r2SCAN+U gives Y15ScMo16O48 (No. 8) a calculated band gap with SOC of 3.03 eV.
r2SCANh gives Tl8Ti8W7O34(SO6)F8 (No. 5) a calculated band gap with SOC of 3.79 eV, a volumetric mass density of 6.56 g/cc and an E_compound − E_competing phases of 81 meV/atom.